Sc5Mg2Cu2In (space group P4/mbm) was studied in DFT-r2SCAN, where its interband contribution to ε_2 at 0.5 eV equals 58, its interband contribution to ε_2 at 0.75 eV equals 32, its interband contribution to ε_2 at 1 eV equals 28, its interband contribution to ε_2 at 1.25 eV equals 22, its interband contribution to ε_2 at 1.5 eV equals 19 and its interband contribution to ε_2 at 2 eV equals 16.

Within DFT-r2SCAN, Hf5 Mn1 Sn2 (space group I4/mcm) is found to have a heat of formation of -0.3 eV/atom.